Computed values

We ran HSE06 on Mn3NbO8 [C2/m, #12] (remark: the magnetic order is undecided) and found that its magnetization M is 0.00 Bohr magnetons per atom.
When the (111) surface of KMoOCl5 [C2/m] is calculated with r2SCAN+rVV10, the surface energy σ is 0.12 J m-2.
When SiAsS [Pnma] is calculated with r2SCAN, the mean atomic volume is 23.1 Å³/atom.
When NaYCu2O4 [I4/mmm, #139] is calculated with HSE06 (remark: without spin-orbit coupling), the HSE06 density-of-states hole mass mdh is 5.19 m₀, the hole Fermi surface complexity factor (HSE06) is 23.0, the mh* in the lightest direction (HSE06) is 0.43 m₀, the smallest HSE06 direct gap between the top two valence bands near the band edge is 0.64 eV, the assured HSE06 complexity factor for holes is 23.0 and the assured HSE06 hole DOS effective mass is 5.19 m₀.
We ran HSE06 on YTa3S6 [P6322, #182] and found that its calculated Eg (direct) is 1.45 eV, its density ρ is 6.90 g cm⁻³ and its ΔE vs. competing phases is -75 meV atom⁻¹.
When magnesium bismuthate (Bi2MgO6) [P42/mnm, #136] (temperature: 300, grain: 50) is calculated with Boltzmann equation in PET-MAD, on a structure that the potential relaxed and DFT didn't, the direction-averaged κL for 50 nm grains at 300 K from the phonon BTE with an MLIP is 5.79 W/m·K.
We ran phonons at Γ and the response to a field (r2SCAN) on YPS [Pnma, #62] and found that its relative permittivity εr (static, AMSET input) is 18.0 and its effective polar phonon energy is 32 meV.
We ran Boltzmann transport with scattering in proportion to the density of states (r2SCAN's bands fitted to HSE06's, with spin-orbit coupling) on pyrite-type PtP2 [Pa-3] and found that its S (n-type, 10²¹ cm⁻³, 600 K, 1/τ ∝ DOS) is -71 uV/K and its Seebeck coefficient α with DOS-proportional scattering at a p-type doping level of 10²¹ cm⁻³ and 600 K is 38 uV/K.
We ran r2SCAN on the (01-11) face of wurtsalt ZnZrN2 [P3m1, #156] (remark: may be polar) and found that its surface energy σ is 1.62 J m-2.
We ran r2SCAN on Mg8AlO [P3m1, #156] and found that its mean atomic volume is 19.0 Å³/atom.
We ran r2SCAN+rVV10 on the (120) face of ZnSb2 [P21/c, #14] (remark: perhaps lowered by a distortion) and found that its surface energy σ is 0.54 J m-2.
When RbBaYWO6 [P4/nmm] is calculated with Boltzmann equation in r2SCAN, the wave-like tunneling fraction of the lattice thermal conductivity at 300 K from the Boltzmann transport equation with r2SCAN is 5.74 %, the r2SCAN Boltzmann-transport lattice thermal conductivity anisotropy (highest/lowest direction) at 300 K is 1.21, the lattice contribution to the thermal conductivity along the least conducting axis at 300 K, calculated by solving the BTE with the r²SCAN functional is 4.81 W/m·K, the average phonon broadening relative to mode frequency at 300 K from the BTE with the r2SCAN functional is 1.82 % and the mean κ_lat at T = 300 K obtained by solving the phonon Boltzmann equation with r2SCAN force constants is 5.47 W/m·K.
When 3C-SiC [F-43m] is calculated with PBEsol, with HSE06's band energies, the conduction-band valley factor is 3.4.
We ran r2SCAN+rVV10 on rock-salt LaP [Fm-3m] and found that its B0 is 78 GPa. As measured, it has a bulk modulus of 67 GPa.
When NH4Ga4F12 [I-43m, #217] is calculated with r2SCAN, the lowest of the three principal plasma energies is 3.00 eV, the second-largest principal plasma energy ħω_p as a fraction of the largest is 1, the total solar absorptance of a smooth, flat surface is 42 %, the visible light transmittance of a film 10 nm thick is 99 %, the Q_LSP (−ε′/ε″) at 633 nm is 1.76 and the spectral reflectance at 633 nm is 66 %.
When Fe3Pd2 [P4/mmm, #123] is calculated with G0W0 from PBEsol, the τe at 2 eV (G₀W₀, PBEsol starting point) is 3.0 fs, the inelastic mean free path λ for electrons at 2 eV from one-shot GW with a PBEsol starting point is 1.1 nm, the inelastic mean free path λ for electrons at 5 eV from one-shot GW with a PBEsol starting point is 1.2 nm, the PBEsol+G0W0 quasiparticle lifetime of holes 2 eV below the Fermi level is 3.0 fs, the hot-hole inelastic scattering length at 2 eV by G0W0 starting from PBEsol is 0.6 nm and the IMFP of majority-spin electrons relative to minority-spin electrons at 2 eV (single-shot GW, PBEsol orbitals) is 24.8.